Simulation summary

[DFT-PBEsol] Sc₃Co₂Zn(101) surface [P4/mmm, no. 123], film thickness 8.9 Å: calculated energy gap = 0.00 eV
[DFT-PBEsol] Pt₅Ge₂(100) surface [C2/c, no. 15], film thickness 10.7 Å: specific surface energy = 1.23 J/m²